| Compound | Symmetry | System | measured | Functional | Remark | Result |
|---|---|---|---|---|---|---|
| B2 CoFe | Pm-3m | neutral Fe vacancy, 32-atom cell | - | DFT-PBEsol | - | avg. 1NN radial relaxation around the defect (+ outward, − inward) -0.020 angstrom; maximum displacement of a host atom from its unrelaxed position 0.023 angstrom |
| As2Se3 | P21/c | sheet, 3 layers | - | PBE+D3(BJ) | - | VBM depth below vacuum 5.03 eV |
| MgCdZn2O4 | P3m1, trigonal | - | - | DFT-PBE | - | K0 115 GPa |
| TiGe2O6(001) surface | C2, monoclinic | 5.9 Å film | - | revTPSS | - | theoretical band-gap energy 3.01 eV |
| Si(111) surface | - | 12.6 Å film, hydrogen-capped | - | DFT-HSE06 | - | VBM depth below vacuum 5.17 eV |
| A-type Y2O3(11-20) surface | P-3m1, trigonal | 9.2 Å film | Y2O3 (cubic, Ia-3): mean surface energy 1.66 J/m² (surface enthalpy) | r2SCAN+D3(BJ)-ATM | - | specific surface energy 1.78 J m⁻² |
| SnSi5GeC5 | Pm | - | - | DFT (LDA) | - | DOS within ~0.4 eV of EF 0.080 states/eV per atom |
| ScAgGe | P-62m, hexagonal | Si substituting for Ge (Si_Ge) (next to 3 Ag and 6 Sc), 1 in 9 | - | DFT-PBEsol | - | a-axis length 6.801 angstrom; cell length c 3.997 angstrom; mean dopant–neighbour distance over the 9 closest atoms 2.744 angstrom; atomic volume change ΔΩ/Ω0 -0.352 % |
| TaMo5 | Cmmm, orthorhombic | Pb substituting for Mo (Pb_Mo) (next to 4 Mo and 4 Ta), 20% Pb | - | r2SCAN+SOC | - | DOS within ~0.4 eV of EF 0.780 states/eV per atom |
| HfZrO4 | P21/m, monoclinic | - | - | DFT-PBEsol | - | volume per atom 11.0 A^3/atom |
| HfTi2N3(110) surface | I4/mmm, tetragonal | 8.7 Å film | - | AM05 | - | work function Φ 2.29 eV |
| BN | - | Si substituting for B in a sheet, 1 in 16 | - | DFT-PBE | - | a-axis length 2.523 angstrom; vertical distance between the top and bottom atoms 1.169 angstrom; mean dopant–neighbour distance over the 3 closest atoms 1.722 angstrom; per-atom area change ΔA/A0 0.953 % |
| YGa4AlN6 | Cm, monoclinic | neutral Ga vacancy (V_Ga) (site 2 of 2), 36-atom cell | - | r2SCAN+rVV10 | - | total spin moment ms of the cell 3 Bohr magnetons; largest on-site spin moment 0.574 Bohr magnetons |
| Sn2WMoS8 | Pmm2, orthorhombic | Sb substituting for Sn (Sb_Sn) (site 1 of 2), 1 in 4 | - | rVV10 | - | a-axis length 3.431 angstrom; b 11.80 angstrom; cell length c 6.454 angstrom; mean dopant–neighbour distance over the 6 closest atoms 2.748 angstrom; atomic volume change ΔΩ/Ω0 0.313 % |
| WSSe | R3m, rhombohedral | 2D sheet, 3 layers | - | PBE+D3(BJ) | - | energy of cleavage 0.65 J m⁻² |
| Li4NH(110) surface | I41/a, tetragonal | 3.4 Å film | - | HSE06@PBE | - | VBM depth below vacuum 3.61 eV |
| GaAlPSb | P3m1, trigonal | - | - | PET-OMat-S (machine-learned potential) | - | volume per atom 25.5 A^3/atom |
| ilmenite CdTiO3 | R-3 | - | - | DFT-PBEsol | doubtful | orientationally averaged effective hole mass (harmonic average) 1.425 m_e |
| PtNiGeSi | P21, monoclinic | - | - | DFT-r2SCAN | - | DOS within ~0.2 eV of EF 0.395 states/eV per atom |
| HfTiSi4(010) surface | Amm2, orthorhombic | 3.6 Å film | - | DFT-PBEsol | - | specific surface energy 2.25 J m⁻² |
| InS | - | 2D sheet | - | HSE06@PBE | - | theoretical band-gap energy 2.41 eV |
| Ga5P2As3 | R3m, rhombohedral | - | - | DFT-r2SCAN | - | enthalpy of formation -0.48 eV per atom |
| rock-salt KF(001) surface | - | 10.6 Å film | bulk KF (rocksalt, Fm-3m): band gap 10.7 eV | PBE+D3 | - | theoretical direct gap Eg,dir 5.267 eV |
| GeSi3O8 | Immm, orthorhombic | Ga substituting for Si (Ga_Si) (site 1 of 2), 1 in 9 | - | DFT-PBEsol | - | a-axis length 5.513 angstrom; b 6.020 angstrom; cell length c 6.099 angstrom; mean dopant–neighbour distance over the 6 closest atoms 1.924 angstrom; atomic volume change ΔΩ/Ω0 2.280 % |
| Fe3Co2 | R-3m, rhombohedral | - | - | DFT-PBEsol | - | DOS within ~0.2 eV of EF 0.803 states/eV per atom; degree of spin polarisation around EF -60.19 %; largest on-site spin moment 2.595 Bohr magnetons |
| LiMnPO4(100) surface | I-4, tetragonal | 4.8 Å film | - | DFT-PBEsol | - | ⟨dNN⟩ 1.663 angstrom; z_max − z_min of the slab's atomic positions 2.679 angstrom; minimum interatomic distance 1.542 angstrom |
| TaNb3 | Fm-3m | (110) surface, 9.4 Å film | - | DFT-PBEsol | doubtful: it includes the strain energy of another functional's geometry | specific surface energy 2.37 J m⁻² |
| InGaNSb | R3m | (11-20) surface, 7.8 Å film | - | DFT (LDA) | - | specific surface energy 0.43 J m⁻² |
| MgCd2Cl6 | P-31m | - | - | PBE0 | doubtful: it includes the strain energy of another functional's geometry | formation energy referenced to the P-3m1 phases of MgCl2 and CdCl2 5.775 meV per atom |
| AlInGaAs3 | Cc, monoclinic | - | - | DFT-HSE06 | doubtful: it includes the strain energy of another functional's geometry | formation energy referenced to the Imm2 phases of In2GaAs3 and Al2GaAs3 1.361 meV per atom |
| InAlPAs | R3m, rhombohedral | Se substituting for As (Se_As), 1 in 7 | - | DFT (LDA) | - | energy of substitution 0.36 eV |
| InGaTe5(100) surface | I-4, tetragonal | 11.9 Å film | - | RPBE | - | VBM depth below vacuum 5.26 eV |